First-principles data

InAl7N8 (space group Cm), Ir at the In position, atomically ordered alloy by DFT (r2SCAN) → d_min(Ir–N), q = -1 2.08 Å, Ir dopant offset from the lattice site at q = -1 0.20 Å, d_min(Ir–N), q = -2 2.02 Å, Ir dopant offset from the lattice site at q = -2 0.48 Å